A (101)-oriented surface of Zr$_{2}$Si (I4/mcm, no. 140) (8.2 Å film) was studied in PBEsol, where its nearest-neighbor distance averaged over all atoms equals 2.709 Å, its z$_{max}$ − z$_{min}$ of the slab's atomic positions equals 6.647 Å and its shortest nearest-neighbor distance equals 2.613 Å. A (010)-oriented surface of NbVO$_{5}$ (Cm, no. 8) (3.7 Å film) was studied in PBEsol, where its nearest-neighbor distance averaged over all atoms equals 1.734 Å, its z$_{max}$ − z$_{min}$ of the slab's atomic positions equals 2.680 Å and its shortest nearest-neighbor distance equals 1.609 Å. Within PBEsol, a (001)-oriented surface of baddeleyite-type TiO$_{2}$ (7.4 Å film) is found to have a nearest-neighbor distance averaged over all atoms of 1.829 Å, a z$_{max}$ − z$_{min}$ of the slab's atomic positions of 6.795 Å and a shortest nearest-neighbor distance of 1.785 Å. Within PBEsol, a (001)-oriented slab of NiS (about 14 Å thick, with Te for the outermost S) is found to have a nearest-neighbor distance averaged over all atoms of 2.297 Å, a separation of the outermost nuclei along the surface normal of 13.56 Å and a minimum distance d$_{min}$ from a substitution site to any atom in the rest of the slab of 2.554 Å.